First-principles data

Q: What does HSE06+D3 give for Se5 Sn1 (C2/m, #12)?
A: The volume is 25.4 A^3/atom.